First-principles data

We ran at 0 K, r²SCAN on BaNa₂SiO₄ (I4̄2m) and found that its largest component of the clamped Pockels tensor is 1.50 pm/V, its clamped (n³r)_max is 7.1 pm/V and its maximum ratio of clamped n³r to the dielectric constant in the field direction is 0.55 pm/V.
We ran at 0 K, r²SCAN+rVV10 on orthorhombic GeS2 (Fdd2) and found that its largest component of the clamped Pockels tensor is 4.27 pm/V, its clamped (n³r)_max is 43.1 pm/V and its maximum ratio of clamped n³r to the dielectric constant in the field direction is 6.78 pm/V.
When AuAgCs₃I₅ (Cc) is calculated with at 0 K, r²SCAN+rVV10, the largest component of the clamped Pockels tensor is 12.42 pm/V, the clamped (n³r)_max is 93.9 pm/V and the maximum ratio of clamped n³r to the dielectric constant in the field direction is 9.70 pm/V.
When BNT (Pmc2₁) is calculated with at 0 K, r²SCAN, the largest component of the clamped Pockels tensor is 32.57 pm/V, the clamped (n³r)_max is 450.6 pm/V and the maximum ratio of clamped n³r to the dielectric constant in the field direction is 9.26 pm/V.
When Ag2CdI4 (I-4) is calculated with at 0 K, r²SCAN+rVV10, the largest component of the clamped Pockels tensor is 6.68 pm/V, the clamped (n³r)_max is 64.8 pm/V and the maximum ratio of clamped n³r to the dielectric constant in the field direction is 9.66 pm/V.
We ran at 0 K, r²SCAN on TiBaOF₄ (Pca2₁) and found that its largest component of the clamped Pockels tensor is 30.58 pm/V, its clamped (n³r)_max is 174.5 pm/V and its maximum ratio of clamped n³r to the dielectric constant in the field direction is 13.16 pm/V.
We ran at 0 K, r²SCAN on Ti₆Cd₆TeO₂₀ (P1) and found that its largest component of the clamped Pockels tensor is 24.62 pm/V, its maximum clamped electro-optic figure of merit n³r is 295.3 pm/V and its n³r^S/ε in the optimum orientation (ε ∥ applied field) is 8.48 pm/V.
When SbB₃O₆ (C2) is calculated with at 0 K, r²SCAN, the largest component of the clamped Pockels tensor is 6.38 pm/V, the maximum clamped electro-optic figure of merit n³r is 38.3 pm/V and the n³r^S/ε in the optimum orientation (ε ∥ applied field) is 3.77 pm/V.
We ran at 0 K, r²SCAN+rVV10 on Cs6Ca5In4Cl20 (P1) and found that its largest component of the clamped Pockels tensor is 9.37 pm/V, its maximum clamped electro-optic figure of merit n³r is 44.5 pm/V and its n³r^S/ε in the optimum orientation (ε ∥ applied field) is 4.38 pm/V.
When orthorhombic lanthanum orthotantalate is calculated with at 0 K, r²SCAN, the largest component of the clamped Pockels tensor is 14.50 pm/V, the maximum ratio of clamped n³r to the dielectric constant in the field direction is 3.60 pm/V and the clamped (n³r)_max is 149.3 pm/V.